Computed values

Mg2Al2MnS6 (C2/m, No. 12) was studied in r2SCAN (remark: doubtful), where its hole mass (harmonic mean over directions) equals 1.448 m_e.
FrAgSnCl2F4 (C2, No. 5) was studied in PBEsol, where its mean electron mass equals 0.62 m_e.
CS2 (Pa-3) (+0.8% biaxial strain in the (001) plane) was studied in rev-vdW-DF2, where its volume equals 26.2 Å³/atom.
Mg6SnSiNF (F-43m) (-2.4% uniaxial strain along [111], other dimensions held) was studied in optB88-vdW, where its calculated band gap equals 0.00 eV.
Within PBEsol, Mn2FeSi (I4/mmm, No. 139) (remark: doubtful) is found to have a volume of 10.7 Å³/atom.
Mg3Cu2Zn (Cmmm, No. 65) was studied in PET-OMAD-S (machine-learned potential), where its bulk modulus equals 65 GPa.
RuFe2AlC (P4/mmm, No. 123) (parallel spins) was studied in WC, where its density of states within about 0.4 eV of the Fermi level equals 0.925 states/eV per atom, its spin polarisation near the Fermi level equals -35.59 % and its largest spin moment on one atom equals 0.850 μB.
Within PBEsol, WC-type TaC is found to have a density of states within about 0.2 eV of the Fermi level of 0.813 states/eV per atom, a mean Fermi velocity of 3.738 10⁵ m/s, a shear modulus (Hill average) of 147.0 GPa, a Young's modulus (Hill average) of 380.9 GPa, an elastic constant C11 of 536.7 GPa and an elastic constant C12 of 182.8 GPa. In the lab, TaC (B1, Fm-3m) shows a shear modulus of 220 GPa (300 K). In the lab, TaC (Fm-3m) shows a Young's modulus of 560 GPa.